Calculated properties

| Compound | Space group | Case | Method | Remark | Result |
|---|---|---|---|---|---|
| gas-phase dissociative electron attachment e⁻ + BH(tBu)2 → BH(tBu) + tBu⁻ | - | - | PBE0-D3(BJ)//ωB97X-D3(BJ) | not checked against measurements | minimum energy thermochemically required for the reaction at 0 K 4.00 eV |
| Ru2Al3 | I4/mmm | free-standing 0.87 nm thick (110) film, 4 atomic layers, 300 K, current along [1-10] | r²SCAN | not checked against measurements | ballistic conductance divided by width (Gb/W) 5.99 G₀/nm; ballistic Landauer conductance per cross-sectional area G/A 0.534 ×10¹⁵ S/m²; (G_bal/A)/(G_bal/A)_bulk 1.04; electrical conductivity normalized to the bulk value for the same constant relaxation time 0.713 |
| germanium-I | - | vacancy-F pair (V_Ge–Fᵢ), at the experimental lattice parameters, q = -1, point group C1, nearly Cs | r²SCAN | the ground state's spin is unsure; another spin is lower in r2SCAN | d(F–Ge) at the defect (64-atom host supercell, 1 k-point) 1.803 Å; net integrated spin magnetization 2 μ_B |
| reaction AlCl3* → AlCl2* + Cl* on Al-terminated θ-CuAl2(001) precovered with 2.2 hfac per nm² | - | 1.83 nm² cell, hfac: hexafluoroacetylacetonate | harmonic transition-state theory on r2SCAN+rVV10//rev-vdW-DF2 | the same calculation in rev-vdW-DF2 missed its lab check on clean surfaces' barriers; the surface itself rearranges; counts from the reactant's rearranged layer; the search may have missed a lower arrangement of the layer; may be too fast, as any rise to the separated fragments isn't counted | log10 of the reactive sticking probability at 300 °C, assuming no blocking by the layer 0.0 |
| inward diffusion of F at the Rh(100) surface | - | 1.7 F atoms/nm², from its most stable site on the surface to that 2.15 to 4.3 Å deep | rev-vdW-DF2 | not checked against measurements; the saddle leads to a state with a displaced host atom | zero-point-exclusive overall barrier height 5.43 eV; change in the energy barrier on including zero-point energy 0.01 eV; rate prefactor ν at 300 °C 1e+12 s⁻¹ |
| a shorted capacitor of tetragonal (P4mm) KNbO3 (001) between Ni-ended NiAl(001) electrodes | - | 16 cation planes thick, ending in NbO2 below and KO above, CsCl-type NiAl strained to fit the film, abrupt single-domain model, polarized toward the top interface, reached by spontaneous reversal from the opposite polarity | PBEsol on r2SCAN+rVV10 geometries | not checked against measurements; sensitive to the k-mesh; carriers spilled into the film in r2SCAN+rVV10, so barriers and fields reflect a pinned band edge, not the interface | electric field across the film thickness (negative when opposing the polarisation) -0.4 MV/cm |
| BHOC(CH3)(CHC(CH3)(O)) adsorbed on Pt(111) | - | - | rev-vdW-DF2 | - | q_ads (Bader) 0.20 e; work function change upon adsorption at one adsorbate per 1.29 nm² -0.88 eV; highest harmonic wavenumber of the adsorbate 3061 cm⁻¹ |
| amorphous phase of In-Ga-Zn-O with 1:2:1 cation stoichiometry | - | O atom (bonded to 3 In and 1 Ga; to 3 In without the defect; 2.99 Å from the defect) at interstitial H (charge -1; as H on metal; nearest metals Zn at 1.6 Å, Ga at 1.8 Å, Ga at 2.6 Å, Ga at 3.2 Å and In at 3.2 Å) | HSE06 on r2SCAN geometries | such values missed their lab check; a learned potential made the glass; usually not the lowest form at this charge; includes a lasting rearrangement of the glass | nuclear quadrupole coupling constant C_Q of ¹⁷O 2.05 MHz |
| Cl-capped Si(111) with Cl bonded 1:1 to the top-layer Si atoms | - | F atom (bonded to Si of the surface; F-surface Si 1.64 Å) of reacted XeF2 (split into Xe (with no bond to the surface) and 2 × F (on Si)), surface coverage 0.87 nm⁻² | r2SCAN ΔSCF on r2SCAN+rVV10 geometries | not checked against measurements; other products may be lower | EB(F 1s) − EB(F 1s, F bonded to Xe in XeF₂ gas) 0.25 eV; initial-state term of ΔEB(F 1s) relative to F attached to Xe in XeF₂ gas 1.92 eV; core-hole screening part of the F 1s CLS relative to F bonded to Xe in an isolated XeF₂ molecule -1.67 eV |
| H-covered (2×2)-In₀.₅Ga₀.₅P(001) | - | those unreacted P-H bonds that were held in place (3 per cell) around the step PH3(g) + H* → PH2* + H2(g) (at a surface P atom; with one H on each dimer), lateral cell size 1.3 nm² | finite-field PBEsol | not checked against measurements; each bond is taken as a local mode | combined infrared band strength of their stretches prior to the step, for polarisation normal to the surface 6 km/mol |
| polar orthorhombic (Pca21) Hf0.5Zr0.5O2 with Mg on 6.25% of the cation sites and W on 6.25% of the cation sites | - | stress-free, one quasi-random Hf14Zr14Mg2W2O64 cell, uniform polarization reversal with the polar and spacer layers swapping roles | r²SCAN | not checked against measurements; another path to the same state is lower | polarisation switching barrier 44.5 meV per formula unit |
| baddeleyite-type hafnium oxide | - | In-Cu pair (In_Hf–Cuᵢ), charge -1, spin 1/2, about C1 symmetry, nucleus: O with 4 Hf at 2.09 to 2.30 Å and 1 Cu at 2.27 Å, 2.27 Å from the atom with the most spin | HSE06 | this charge is never the stable one | smallest-magnitude principal value of the ¹⁷O hyperfine tensor -38.0 MHz; intermediate-magnitude principal value of the ¹⁷O hyperfine tensor -38.2 MHz; largest-magnitude principal value of the ¹⁷O hyperfine tensor -67.3 MHz; core correction A1c to the ¹⁷O Fermi-contact hyperfine coupling 7.20 MHz |
| B interstitial at the Σ5 (210)[001] symmetric tilt GB in fcc Cu | - | 1 B/(0.14 nm² GB), tension ⊥ GB, T = 0 K, fixed lateral cell, 30-site bicrystal, min. width 3.6 Å, GB–GB distance 12 Å, ε vs. clean bicrystal length, tension > 0 | PBEsol | not fully relaxed | normal stress at 29.25% elongation 15.3 GPa; normal stress at 30% elongation 15.2 GPa |
| amorphous In-Ga-Zn oxide (In:Ga:Zn = 2:1:2) | - | O atom (neighbours Ga at 1.89 Å (which has 5 O), Zn at 2.07 Å (3 O), Zn at 2.07 Å (4 O), Zn at 2.12 Å (5 O), Zn at 2.32 Å (4 O); 3.16 Å from the defect) at an O vacancy (charge 0; the missing O was bonded to 1 Ga and 3 Zn; nearest metals Zn at 1.2 Å, Ga at 1.9 Å, Zn at 2.3 Å, Zn at 2.6 Å and Zn at 3.6 Å) | HSE06 ΔSCF on r2SCAN geometries | not checked against measurements; a learned potential made the glass | O 1s XPS binding energy shift vs. the mean over O atoms in the defect-free film 0.01 eV |
| interstitial Zn near the amorphous-SiO₂-on-amorphous-InGaZnO₄ interface (model 2) | - | 3.9 Å into the amorphous SiO2 from interface 2, bonded to 3 O at charge +2, unbonded at charge 0 | HSE06 | one site in one model; one charge is only metastable; not converged with the cell's size; its depth differs with its charge; this method missed its lab check; includes rebonding | unrelaxed trap level (+1 → +2, initial-state geometry) above the valence band top of amorphous InGaZnO₄ 0.74 eV; lattice relaxation energy following the vertical +1 → +2 transition 3.37 eV; mass-weighted displacement ΔQ between charge states +2 and +1 17.7 amu^½ Å |
| α-quartz SiO2 | P3221 | Ge on Si's site next to Zr on Si's site, charge -1, spin 1/2, about C1 symmetry, nucleus: O with 1 Si at 1.59 Å and 1 Ge at 1.83 Å, 1.83 Å from the atom with the most spin | r2SCAN on HSE06 geometries | a lower, rearranged state exists; in a test radical the isotropic part was over 25% off the all-electron value | isotropic ¹⁷O hyperfine constant A_iso -145 MHz; A_dip(¹⁷O) (A∥ = A_iso + 2A_dip) -20.8 MHz |
| SiH₄_ads + I_ads → SiH₃_ads + HI_ads on mixed Mo/Si-terminated tetragonal MoSi₂(110) | - | - | r2SCAN+rVV10//rev-vdW-DF2 | not checked against measurements | ΔE of reaction with adsorbates at infinite separation 1.35 eV |
| dinickel silicide | Pnma, no. 62 | freestanding [100]-oriented nanowire, 0.81 nm in diameter,, wire stoichiometry Ni₁₆Si₈, 24 atoms in the 1D unit cell | r²SCAN | this method missed its lab check on elements' work functions; partly reconstructed from the ideal cut | Φ 4.82 eV |
| dysprosium oxide | Ia3̄, no. 206 | Dy-site Zn (ZnDy), 8a site, CN = 6 (O), d_avg = 2.28 Å | HSE06 | this charge state isn't settled | shortest Zn–O bond length, q = +1 1.98 Å; off-center distance of the Zn dopant, charge state +1 0.45 Å; shortest Zn–O bond length, q = -1 2.20 Å; off-center distance of the Zn dopant, charge state -1 0.05 Å |
| silicon carbide | P6₃mc, no. 186 | Li interstitial at the C-core 90° basal Shockley partial dislocation, 4H polytype, Burgers vector 1/3⟨1-100⟩, line along ⟨11-20⟩, glide plane (0001), core structure: glide set, with the double-period reconstruction, one defect per 12.3 Å of line | r²SCAN | - | dNN(Li) at the dislocation core, q = +1 1.90 Å; Löwdin atomic charge of Li at the dislocation core (defect charge state +1) 0.78 e; distance r from the core center, most stable site, charge state +1 2.4 Å; excess Voronoi cell volume in the defect-free core at its preferred segregation site (charge state +1) 4.3 % |
| a shorted capacitor of polar (Pca21) HfO2 (111) between Ru(0001) electrodes | - | 6 cation planes thick, hcp Ru strained to fit the film, abrupt single-domain model, polarization counted from cubic fluorite, with 1 O added for each outermost cation at its top interface, polarized toward the top interface | RPBE on r2SCAN+rVV10 geometries | not checked against measurements | top-interface n-type SBH change from its stoichiometric value 0.68 eV |
| non-crystalline Al₂SiO₅ | - | reaction Al-O + NH3 → Al-NH2 + H-O of one molecule with one Al-O bond, attack at the Al of one AlO4 unit, on a typical 1.8 Å bond whose leaving O is linked to 1 Si and 2 Al at 92° and 138° to it | PBE0-D3(BJ) on r2SCAN+rVV10 geometries | the same calculation in r2SCAN+rVV10 missed its lab check on reaction energies; a learned potential made the glass; other bonds change too; the search is unsure in glasses with a metal | energy of reaction from the separated gas molecule and glass, negative when energetically favored 1.46 eV |
| amorphous In-Ga oxide (In:Ga = 1:1) | - | In atom (bonded to 5 O at 2.03 to 2.23 Å), defect-free, quenched sample 5 | LAK on r2SCAN geometries | such values missed their lab check, which had only other elements; a learned potential made the glass | ¹¹⁵In C_Q -125 MHz |
| amorphous Ga₂O₃ (a-Ga₂O₃) | - | O atom (neighbours Ga at 1.79 Å (which has 4 O), Ga at 1.88 Å (5 O), Ga at 1.99 Å (5 O); 1.44 Å from the defect) at an O vacancy (charge +2; the missing O was bonded to 3 Ga; nearest metals Ga at 1.6 Å, Ga at 2.1 Å, Ga at 2.2 Å, Ga at 3.1 Å and Ga at 3.3 Å) | r²SCAN | such values missed their lab check; a learned potential made the glass; includes a lasting rearrangement of the glass | nuclear quadrupole coupling constant C_Q of ¹⁷O 4.50 MHz; EFG asymmetry parameter η 0.45 |
| amorphous phase of In-Ga-Zn-O with 1:1:4 cation stoichiometry | - | O atom (neighbours Ga at 1.81 Å (which has 4 O), Ga at 1.85 Å (4 O), In at 2.52 Å (6 O); 2.66 Å from the defect) at interstitial H (charge -1; as H on metal; nearest metals Zn at 1.6 Å, Ga at 2.2 Å, Ga at 2.6 Å, Ga at 3.0 Å and Zn at 3.1 Å) | r²SCAN | such values missed their lab check; a learned potential made the glass; usually not the lowest form at this charge; includes a lasting rearrangement of the glass | nuclear quadrupole coupling constant C_Q of ¹⁷O 4.11 MHz; EFG asymmetry parameter η 0.67 |
| bixbyite indium oxide | Ia3̄, no. 206 | Zn-Zr pair (ZnIn–ZrIn), most stable configuration of each charge state | HSE06 | the supercell may bias an open shell's anisotropy; not checked against measurements | biaxial strain coefficient of the defect formation energy ((001) plane, tensile positive), lowest value over all orientations, charge state +1, Fermi energy at the valence-band edge 8 meV/%; max. slope of formation energy vs. (001) biaxial tensile strain across orientational variants of the defect, q = +1, EF = VBM 66 meV/%; strain derivative of the defect formation energy for uniaxial stress along [110] (tensile strain positive), charge state +1, EF at the VBM, minimum over defect orientations 1 meV/%; formation energy change per unit tensile strain under [110] uniaxial stress, highest value over orientations, q = +1, EF at the valence band maximum 31 meV/% |
| polar o-ZrO₂ co-doped on the cation sublattice with Al (6.25%) and Ta (6.25%) | - | film orientation (001), biaxial strain 0%, one Zr₂₈Al₂Ta₂O₆₄ SQS, switching path: uniform, via tetragonal | r2SCAN+rVV10 | not checked against measurements | polarisation switching barrier 28.5 meV per formula unit; energy difference between the reversed and initial states at fixed dopant positions 2.8 meV per formula unit; half of the polarisation reversal 2P_s along the c-axis 47.1 μC/cm² |
| solid Cr(C9H12O3)(CO)3 (C9H12O3 has SMILES COc1cc(OC)cc(OC)c1) | - | crystalline molecular solid, R3c symmetry, primitive-cell Z = 2 | PBE0-D4//rev-vdW-DF2 | the same calculation in rev-vdW-DF2 missed its lab check on differences between like compounds; melting and decomposition are ignored; this method overstates metal-organics' vapor pressures, on average over tenfold | log10 of the 25 °C saturation vapor pressure in Pa -3.1; log10 of the 125 °C saturation vapor pressure in Pa 1.9; log10 of the 175 °C saturation vapor pressure in Pa 3.5; log10 of the 225 °C saturation vapor pressure in Pa 4.9; subl. temp. (VP = 1 mmHg) 404 K |
| aqueous [Y(SO4)2(H2O)7]⁻ | - | capped square antiprismatic, singlet, ligand bound by 2 sulfuryl O; ligand, in any protonation state: sulfate | ωB97M-V/SMD//B3LYP-D4 with no outer waters | - | E_HOMO -9.822 eV; E_LUMO (possibly a diffuse state) 0.535 eV; ΔG_solv (implicit solvent) -487.3 kJ mol⁻¹; μ about the COM 25.96 D |
| interstitial H in amorphous In-Ga-Zn oxide (In:Ga:Zn = 2:3:1) | - | 174-atom sample no. 6 | HSE06 (relaxed in HSE06) + transition-state theory with r2SCAN prefactors | a learned potential made the glass; the activation energy is too high, to judge by measurements | lg(D / cm² s⁻¹) at 100 °C, Fermi level at EC, with trapping at charge -1 -20.4; lg(D / cm² s⁻¹) at 200 °C, Fermi level at EC, with trapping at charge -1 -16.4; lg(D / cm² s⁻¹) at 300 °C, Fermi level at EC, with trapping at charge -1 -13.9; lg(D / cm² s⁻¹) at 400 °C, Fermi level at EC, with trapping at charge -1 -12.1 |
| Al4Sb3As | P-43m | Pd on Al's site, an ordered alloy | r2SCAN+rVV10 | this charge state isn't settled | shortest Pd–As bond length, q = -1 2.48 Å; off-center distance of the Pd dopant, charge state -1 0.16 Å |
| reactant adduct of the vapor-phase abstraction step Pt(CH₃)₂(CO)₂ + O → Pt(CH₂)(CH₃)(CO)₂ + OH | - | spin multiplicity 3 | r2SCAN-D4//ωB97X-D3(BJ) | not checked against measurements | enthalpy at 298 K with respect to the infinitely separated reactants -71.6 kJ mol⁻¹ |